Relaxed structures from a DFT study of the aqueous oxidation of the Si-As bond of SiH2(OH)-AsH2 (a cluster model of arsenic-doped silicon) by H2O2 with HCl; 3 further explicit waters, its parts already together, multistep oxidation

They can include metastable forms and fragments. Learned potentials proposed many of the starting structures.

The reactants' complex (1 As, 1 Cl, 14 H, 6 O and 1 Si atoms, singlet), relaxed in B3LYP-D4 in a continuum of water:
23
pbc="F F F"
O -0.262 1.588 -0.662
Si -0.927 1.307 -2.175
As -1.764 -0.914 -2.181
O -2.806 -0.122 1.154
O -1.59 0.567 1.484
Cl 0.066 -1.6 2.833
O 2.124 0.742 2.541
O 2.025 0.523 -0.004
O 1.283 -1.924 -0.032
H -2.613 -0.521 0.279
H 0.169 1.578 -3.132
H -2.052 2.244 -2.419
H -2.379 -0.786 -3.569
H -0.464 -1.526 -2.686
H 2.128 0.673 1.012
H -1.043 -0.137 1.942
H 0.834 -1.95 0.849
H 1.53 -0.011 2.781
H 2.988 0.523 2.926
H 1.772 -0.475 -0.092
H 1.189 1.022 -0.286
H 0.576 -2.059 -0.684
H -0.783 1.26 0.12

The products' complex (1 As, 1 Cl, 14 H, 6 O and 1 Si atoms, singlet), relaxed in B3LYP-D4 in a continuum of water:
23
pbc="F F F"
O 1.438 1.216 -0.741
Si 2.09 0.391 0.53
As 0.881 -2.564 0.68
O -0.807 2.734 -0.491
O 1.075 -0.762 1.123
Cl 0.785 -0.363 -3.224
O -1.244 0.034 2.299
O -2.297 0.729 0.07
O -1.674 -1.169 -1.537
H -0.994 3.167 -1.338
H 2.285 1.4 1.589
H 3.352 -0.261 0.112
H 1.87 -3.067 1.733
H 1.952 -2.57 -0.413
H 0.06 2.271 -0.611
H -1.75 1.56 -0.195
H 1.261 0.711 -1.588
H -0.373 -0.297 1.962
H -1.666 -0.728 2.724
H -1.939 0.437 0.99
H -2.05 -0.024 -0.59
H -1.375 -1.92 -0.997
H -0.884 -0.923 -2.087

An intermediate (1 As, 1 Cl, 14 H, 6 O and 1 Si atoms, singlet), relaxed in B3LYP-D4 in a continuum of water:
23
pbc="F F F"
O 2.514 1.146 0.19
Si 1.073 1.902 0.325
As -0.297 0.557 1.776
O 0.491 -2.281 -0.175
O 0.591 -0.952 2.192
Cl -1.729 2.981 1.123
O 2.791 -1.151 -1.097
O -1.096 -0.769 -1.728
O -3.033 1.01 -0.946
H 0.249 -3.217 -0.238
H 0.338 1.977 -0.949
H 1.311 3.169 1.027
H -1.589 0.042 1.235
H -0.528 1.079 3.153
H -1.482 -1.231 -2.486
H 0.596 -1.531 1.386
H -2.671 1.659 -0.298
H 3.576 -1.629 -0.787
H 2.019 -1.687 -0.786
H -0.173 -1.78 -0.721
H -1.803 -0.154 -1.409
H -3.766 0.58 -0.48
H 2.62 0.28 -0.306

An intermediate (1 As, 1 Cl, 14 H, 6 O and 1 Si atoms, singlet), relaxed in B3LYP-D4 in a continuum of water:
23
pbc="F F F"
O 1.62 0.399 -1.31
Si 0.634 0.602 0.231
As 0.241 -1.724 0.601
O -0.858 2.352 2.061
O -0.586 0.943 1.934
Cl -0.315 -0.533 -3.326
O -2.84 -0.069 1.322
O 3.807 -0.972 -1.251
O -2.799 -0.636 -1.339
H 1.048 0.069 -2.086
H 1.683 1.325 0.969
H -0.384 1.399 -0.47
H 0.182 -1.615 2.119
H 1.74 -2.01 0.598
H -0.62 2.513 2.993
H 3.759 -1.617 -0.526
H 2.489 -0.137 -1.287
H -3.57 0.555 1.455
H -1.526 0.544 1.746
H -2.819 -0.249 0.344
H 4.584 -0.424 -1.049
H -1.995 -0.582 -1.909
H -3.474 -0.134 -1.82

An intermediate (1 As, 1 Cl, 14 H, 6 O and 1 Si atoms, singlet), relaxed in B3LYP-D4 in a continuum of water:
23
pbc="F F F"
O 2.629 0.836 -1.002
Si 1.496 0.559 0.895
As 0.887 -1.579 0.027
O 0.735 -0.273 3.347
O 0.427 0.674 2.298
Cl 0.318 1.64 -2.856
O -2.103 0.885 1.27
O -2.041 0.718 -1.278
O -2.089 -1.81 -1.689
H 1.956 1.068 -1.699
H 2.825 0.691 1.526
H 0.852 1.757 0.328
H 0.853 -2.275 1.382
H 2.313 -2.014 -0.275
H 0.097 -0.992 3.183
H -2.095 -0.291 -1.476
H 3.115 0.068 -1.344
H -2.481 1.728 1.569
H -1.238 0.8 1.742
H -1.2 1.065 -1.729
H -1.994 0.832 -0.252
H -1.204 -2.042 -1.337
H -2.059 -2.046 -2.631
